At the DD-r2SCAN level, Zr incorporated on the Al sublattice in sapphire (aluminium oxide) (net spin 0 μB at charge +1 and 1 μB at charge 0) shows a trap level Et − Ev (+/0) of 7.12 eV and a trap depth Ec − Et (+/0) of 3.03 eV.
According to HSE06, Zr incorporated on the Al sublattice complexed with a N interstitial in wurtzite aluminium nitride (in its lowest form at each charge) (remark: not checked against measurements) has a trap level Et − Ev (0/2−) of 4.36 eV, a pressure coefficient of the (0/-2) transition level relative to the valence band maximum of 1 meV/GPa and a shift per unit pressure of the (0/-2) trap depth measured from the conduction band edge, EC − ET of 43 meV/GPa.
At the HSE06 level, interstitial C in Zn4SeS3 in P-43m (an ordered alloy) (remark: a lower state may be missing; a charge may not be stable; the host's gap may be too narrow; this method missed its lab check) shows a trap level Et − Ev (3+/2+) of 0.29 eV, a trap depth Ec − Et (3+/2+) of 2.75 eV, a trap level Et − Ev (2+/+) of 0.46 eV and a trap depth Ec − Et (2+/+) of 2.57 eV.
At the HSE06 level, Pt incorporated on the Hf sublattice in zircon-type hafnium orthosilicate (remark: spin-orbit coupling matters here, and is left out; less sure for a partly filled d or f shell; the host's gap may be too narrow) shows a trap level Et − Ev (+/0) of 0.70 eV, a trap depth Ec − Et (+/0) of 6.55 eV, a trap level Et − Ev (0/−) of 2.87 eV, a trap depth Ec − Et (0/−) of 4.38 eV, a trap level Et − Ev (−/2−) of 3.98 eV and a trap depth Ec − Et (−/2−) of 3.27 eV.
According to HISS, Fe on Ga's site next to interstitial H in beta-Ga2O3 in C2/m (on the Ga site with 6 O neighbours at a mean 2.00 Å, net spin 4 μB at charge +2 and 5 μB at charge +1) (remark: the pair isn't bound at some charges; this method missed its lab check) has a trap level Et − Ev (2+/+) of 0.45 eV and a trap depth Ec − Et (2+/+) of 4.94 eV.
At the DD-r2SCAN level, the vacancy complexed with H in an interstitial position in diamond (carbon) (net spin 1 μB at charge 0 and 2 μB at charge -1) (remark: may be a broken-symmetry spin state) shows a trap level Et − Ev (0/−) of 2.59 eV and a trap depth Ec − Et (0/−) of 2.99 eV.
According to DD-r2SCAN, B incorporated on the Si sublattice complexed with Cl incorporated on the C sublattice in 4H-carborundum in P6_3mc (in its lowest form at each charge) (remark: not checked against measurements) has a trap level Et − Ev (+/0) of 2.71 eV, a pressure coefficient of the (+1/0) transition level relative to the valence band maximum of 6 meV/GPa and a shift per unit pressure of the (+1/0) trap depth measured from the conduction band edge, EC − ET of -3 meV/GPa.
According to G0W0@r2SCAN + r2SCAN relaxation energies, W on Zn's site in zinc-blende ZnS in F-43m (remark: spin-orbit coupling matters here, and is left out; less sure for a partly filled d or f shell; the host's gap may be too narrow; not converged with the cell's size; not checked against measurements) has a trap level Et − Ev (+/0) of 2.80 eV.
According to HSE06, Rh incorporated on the Nb sublattice in trigonal LN (remark: less sure for a partly filled d or f shell; the host's gap is unsure) has a trap level Et − Ev (+/0) of 1.65 eV, a trap depth Ec − Et (+/0) of 3.48 eV, a trap level Et − Ev (0/−) of 1.99 eV, a trap depth Ec − Et (0/−) of 3.14 eV, a trap level Et − Ev (−/2−) of 2.34 eV and a trap depth Ec − Et (−/2−) of 2.79 eV.
According to r2SCAN+rVV10 with HSE06 band edges, Ag incorporated on the As sublattice in alpha-arsenic(III) selenide (on the 4e site with 3 Se neighbours at a mean 2.42 Å) (remark: less sure for a partly filled d or f shell; a charge may not be stable) has a trap level Et − Ev (0/−) of 1.02 eV, a trap depth Ec − Et (0/−) of 0.97 eV, a trap level Et − Ev (−/2−) of 1.21 eV and a trap depth Ec − Et (−/2−) of 0.79 eV.
According to HSE06, Ti in an interstitial position in stibnite antimony(III) sulfide in Pnma (remark: a lower state may be missing; less sure for a partly filled d or f shell; the guest may have taken a host atom's site; this method missed its lab check) has a trap level Et − Ev (3+/0) of 1.20 eV and a trap depth Ec − Et (3+/0) of 0.64 eV.
At the HISS level, Al incorporated on the Si sublattice complexed with C incorporated on the Si sublattice in beta-trisilicon tetranitride in P6_3/m (net spin 1 μB at charge 0 and 0 μB at charge -1, in a metastable form at charge 0) (remark: this method missed its lab check) shows a trap level Et − Ev (0/−) of 1.33 eV and a trap depth Ec − Et (0/−) of 5.30 eV.
At the G0W0@r2SCAN + r2SCAN+rVV10 relaxation energies level, Ti incorporated on the Zn sublattice in ordered Mg0.5Zn0.5Se in P-4m2 (an ordered alloy) (remark: less sure for a partly filled d or f shell; the host's gap may be too narrow; not converged with the cell's size; not checked against measurements) shows a trap level Et − Ev (2+/+) of 1.18 eV.
According to r2SCAN with HSE06 band edges, W incorporated on the Be sublattice in wurtzite beryllia in P6_3mc (remark: spin-orbit coupling matters here, and is left out; less sure for a partly filled d or f shell; an unsure finite-size correction; the host's gap may be too narrow) has a trap level Et − Ev (2−/3−) of 8.46 eV, a trap depth Ec − Et (2−/3−) of 1.11 eV, a trap level Et − Ev (3−/4−) of 8.84 eV and a trap depth Ec − Et (3−/4−) of 0.73 eV.
At the DD-RSH-CAM level, Ag incorporated on the Nb sublattice in zeta-niobia (remark: less sure for a partly filled d or f shell) shows a trap level Et − Ev (5+/+) of 1.86 eV, a trap depth Ec − Et (5+/+) of 2.96 eV, a trap level Et − Ev (+/3−) of 2.32 eV, a trap depth Ec − Et (+/3−) of 2.50 eV, a trap level Et − Ev (3−/4−) of 2.94 eV and a trap depth Ec − Et (3−/4−) of 1.87 eV.
At the r2SCAN with HSE06 band edges + a hydrogenic model with r2SCAN's band mass level, Sc on Cd's site in zinc-blende CdS in F-43m (remark: less sure for a partly filled d or f shell; this method missed its lab check) shows a trap level Et − Ev (+/0) of 2.08 eV and a trap depth Ec − Et (+/0) of 0.03 eV.
At the G0W0@r2SCAN + r2SCAN+rVV10 relaxation energies level, Pd incorporated on the Al sublattice in ordered AlSb0.75As0.25 in P-43m (an ordered alloy) (remark: spin-orbit coupling matters here, and is left out; less sure for a partly filled d or f shell; not converged with the cell's size; not checked against measurements) shows a trap level Et − Ev (+/0) of 0.34 eV.
At the HSE06 level, H-adatom-decorated Cr_Mo in isolated 1L 2H-MoTe2 (remark: the same atoms are lower as another defect; such values missed their lab check) shows a trap level Et − Ev (0/−) of 1.00 eV, a trap depth Ec − Et (0/−) of 0.57 eV and a CTL (0/-1) w.r.t. vacuum of -4.22 eV.
According to HSE06 on r2SCAN geometries, one additional Co atom in an amorphous SiOₓ network with x = 1.5 (mean over cells' lowest sites) (remark: not checked against measurements; the glass is a bond-switching model) has a trap level Et − Ev (0/−) of 2.70 eV.
According to DD-r2SCAN, Zr incorporated on the Hf sublattice complexed with Cu in an interstitial position in monoclinic hafnium dioxide (in its lowest form at each charge) (remark: not checked against measurements) has a trap level Et − Ev (+/−) of 5.32 eV, a pressure coefficient of the (+1/-1) transition level relative to the valence band maximum of 23 meV/GPa and a shift per unit pressure of the (+1/-1) trap depth measured from the conduction band edge, EC − ET of -15 meV/GPa.
According to HSE06 + a hydrogenic model with r2SCAN's band mass, Er incorporated on the Cd sublattice in wurtzite cadmium(II) selenide in P6_3mc (remark: spin-orbit coupling matters here, and is left out; this method missed its lab check; 4f levels left out) has a trap level Et − Ev (+/0) of 1.57 eV and a trap depth Ec − Et (+/0) of 0.02 eV.
According to HSE06, Sc on Ge's site in cristobalite-like GeSe2 in I-42d (remark: less sure for a partly filled d or f shell; the host's gap may be too narrow; not checked against measurements) has a trap level Et − Ev (+/−) of 0.53 eV and a trap depth Ec − Et (+/−) of 1.92 eV.
At the HSE06 level, Ag incorporated on the Al sublattice in ordered Sc0.125Al0.875N in Cm (an ordered alloy, on the 2a site with 4 N neighbours at a mean 1.91 Å) (remark: less sure for a partly filled d or f shell; a charge may not be stable; the carriers may be the host's own; the host's gap may be too narrow) shows a trap level Et − Ev (4+/3+) of 0.30 eV and a trap depth Ec − Et (4+/3+) of 5.05 eV.
At the r2SCAN level, Sn_i in a-SiBCN:H (8% H) (mean over cells' lowest sites) (remark: not checked against measurements; the glass is a bond-switching model; the guest binds to a flaw of the glass in some cells; a charge between them is left out, as it didn't stay on the guest) shows a trap level Et − Ev (2+/0) of 0.46 eV.